Calculated properties

RbNaMgO2 (C2/c), -1.5% biaxial strain in the (001) plane | AM05 | elastic strain energy 2.034 meV/atom | avg. in-plane stress (+ = tension) -1.405 GPa
CuCd2InSe4 (Cm), +2% biaxial strain in the (010) plane | SevenNet-0 (machine-learned potential) | elastic strain energy 4.254 meV/atom | avg. in-plane stress (+ = tension) 1.245 GPa
MoN2 (P63/mmc), +0.8% uniaxial strain along [1-100] | optB86b-vdW | elastic strain energy 0.742 meV/atom | applied uniaxial stress (σ > 0 for tension) 3.552 GPa
Ba2 S1 Se1 Te2 (P1), (001) biaxial strain, ε = +1.2% | DFT-r2SCAN | elastic strain energy 1.424 meV/atom | avg. in-plane stress (+ = tension) 0.516 GPa
ottemannite tin sesquisulfide, (001) biaxial strain, ε = -0.5% | rVV10 | elastic strain energy 0.236 meV/atom | avg. in-plane stress (+ = tension) -0.312 GPa
Al1 In2 N4 Sc1 (R-3m), (0001) biaxial strain, ε = +2.4% | DFT-r2SCAN | elastic strain energy 18.19 meV/atom | avg. in-plane stress (+ = tension) 10.65 GPa
ScInN2 (C2/m), +2.4% uniaxial strain along [001], other dimensions held | DFT-r2SCAN | elastic strain energy 7.045 meV/atom | applied uniaxial stress (σ > 0 for tension) 8.051 GPa
Co2 P2 Zr1 (P-3m1), uniaxial [11-20] strain of +3% | MACE-MPA-0 (machine-learned potential) | elastic strain energy 6.200 meV/atom | applied uniaxial stress (σ > 0 for tension) 4.894 GPa
pyrite-type tin dioxide, strained +1.5% in shear between [110] and [001] | PET-MAD-S 1.6 (machine-learned potential) | elastic strain energy 0.937 meV/atom | τ 1.834 GPa
BaPt2As (I-42d), -3% uniaxial strain along [110], other dimensions held | DFT-PBEsol (remark: doubtful) | elastic strain energy 6.759 meV/atom
zinc peroxide (Pa-3), (001) biaxial strain, ε = -1.5% | SevenNet-l3i5 (machine-learned potential) | elastic strain energy 3.006 meV/atom | avg. in-plane stress (+ = tension) -3.253 GPa
Hg3 Mg1 S1 Se2 Te1 (Cm), (100) biaxial strain, ε = -1.2% | DFT-PBEsol | elastic strain energy 2.009 meV/atom | avg. in-plane stress (+ = tension) -0.929 GPa
As1 Bi1 Ca1 O6 (P312), (11-20) biaxial strain, ε = -0.5% | DFT-r2SCAN | elastic strain energy 0.352 meV/atom | avg. in-plane stress (+ = tension) -0.863 GPa
D022 TaPd<sub>3</sub>, (001) biaxial strain, ε = +1.5% | EAM (force field) | elastic strain energy 3.143 meV/atom | avg. in-plane stress (+ = tension) 1.859 GPa
In2AlN3 (I-4m2), -0.75% biaxial strain in the (001) plane | DFT-r2SCAN | elastic strain energy 0.980 meV/atom | avg. in-plane stress (+ = tension) -1.398 GPa
Al1 Cu1 Se4 Sn1 (I-4), +2% biaxial strain parallel to (001), zero out-of-plane strain | LAK | elastic strain energy 4.704 meV/atom | avg. in-plane stress (+ = tension) 1.491 GPa
beta-vanadium pentoxide, (001) biaxial strain, ε = +2.4% | rVV10 | elastic strain energy 8.825 meV/atom | avg. in-plane stress (+ = tension) 4.765 GPa
LaAu2Zn2 (I4/mmm), +1.5% uniaxial strain along [001] | MACE-MPA-0 (machine-learned potential) | elastic strain energy 0.450 meV/atom | applied uniaxial stress (σ > 0 for tension) 0.474 GPa
ordered Ga<sub>0.5</sub>Al<sub>0.5</sub>N (Cm), uniaxial [100] strain of +0.75% | DFT-r2SCAN | elastic strain energy 0.586 meV/atom | applied uniaxial stress (σ > 0 for tension) 2.300 GPa
As1 B1 Si2 (I-42d), (001) biaxial strain, ε = +1.5% | DFT-PBEsol | elastic strain energy 4.705 meV/atom | avg. in-plane stress (+ = tension) 3.065 GPa
Br1 Ca1 I2 K1 (P1), (001) biaxial strain, ε = +2% | DFT-PBEsol | elastic strain energy 2.409 meV/atom | avg. in-plane stress (+ = tension) 0.474 GPa
Bi6 Ga5 In1 (P3m1), -3% biaxial strain parallel to (0001), zero out-of-plane strain | DFT-PBEsol | elastic strain energy 18.80 meV/atom | avg. in-plane stress (+ = tension) -3.240 GPa
B1 Ga1 P2 (P-4m2), (110) biaxial strain, ε = +1.2% | rSCAN | elastic strain energy 3.170 meV/atom | avg. in-plane stress (+ = tension) 2.718 GPa
Cu3AgCl4 (I-42m), +1.6% biaxial strain in the (001) plane, other dimensions held | GFN1-xTB (tight binding) | elastic strain energy 3.975 meV/atom | avg. in-plane stress (+ = tension) 1.733 GPa
ordered Mg<sub>0.75</sub>Zn<sub>0.25</sub>O (R-3m), uniaxial [1-100] strain of -1.6% | PET-MAD-S 1.6+D3(BJ) (machine-learned potential) | elastic strain energy 2.192 meV/atom | applied uniaxial stress (σ > 0 for tension) -4.909 GPa
Al4 Ga1 N2 P3 (I-4m2), (001) biaxial strain, ε = -1.6% | DFT-PBEsol | elastic strain energy 4.021 meV/atom | avg. in-plane stress (+ = tension) -2.594 GPa
Cd4 S3 Se1 Te2 Zn2 (C2), (001) biaxial strain, ε = -4.5% | MACE-MPA-0 (machine-learned potential) | elastic strain energy 17.54 meV/atom | avg. in-plane stress (+ = tension) -2.268 GPa
Li1 Na1 S4 Ta2 (P-3m1), (0001) biaxial strain, ε = -1% | DFT-r2SCAN | elastic strain energy 2.517 meV/atom | avg. in-plane stress (+ = tension) -2.456 GPa
TiSiO4 (I-4), +1.5% biaxial strain in the (001) plane | DFT-r2SCAN | elastic strain energy 2.458 meV/atom | avg. in-plane stress (+ = tension) 1.327 GPa
ordered Mg<sub>0.75</sub>Hg<sub>0.25</sub>S (Cmmm), strained +5.4% in shear between [100] and [010] | DFT-PBEsol | elastic strain energy 6.984 meV/atom | τ 2.262 GPa
S3 Se1 Te1 Zn5 (R3m), (10-10) biaxial strain, ε = +3% | Stillinger-Weber (force field) | elastic strain energy 16.63 meV/atom | avg. in-plane stress (+ = tension) 3.737 GPa
Ba2 Ir1 N1 Zn1 (P4/mmm), uniaxial [110] strain of +1% | MACE-MPA-0 (machine-learned potential) | elastic strain energy 0.148 meV/atom | applied uniaxial stress (σ > 0 for tension) 0.179 GPa